With RPBE, we obtain for Sn₂GeSiO₈ (space group C2/m, monoclinic) a hole conductivity effective mass (directional harmonic mean) of 1.491 m₀. Calculations on Ge₂Bi₂Te₅ (space group Cm, monoclinic) with r2SCAN (remark: doubtful) yield a calculated band-gap energy of 0.3 eV. Calculations on rock-salt KH with PBEsol yield a static dielectric constant of 8. Calculations on CaMg₉Fe₂ (space group P6/mmm, hexagonal) with r2SCAN (remark: doubtful: it includes the strain energy of another functional's geometry) yield an E_f of 0.2 eV/atom. With PBEsol, we obtain for PbSb₂O₆ (space group P3̄1m, trigonal) a calculated smallest valence-to-conduction band gap at the same k-point of 2.253 eV. Calculations on the (111) facet of NaTl-type LiZn (space group Fd3̄m, cubic) (7.1 Å thick layer) with PBE yield an average nearest-neighbor distance of 2.576 Å, a film thickness t from the outermost nuclear positions of 6.384 Å and a shortest interatomic distance of 2.551 Å. Calculations on a neutral Hf vacancy (V_Hf) in HfSnSe₄ (space group P3̄m1, trigonal) (relative to the pure elements, supercell of 24 atoms) with PET-OMat-S+D3(BJ) (machine-learned potential) yield a formation enthalpy of 7.0 eV. Calculations on TaMoN₂ (space group P6̄, hexagonal) with PBEsol yield a bulk modulus B0 of 319 GPa.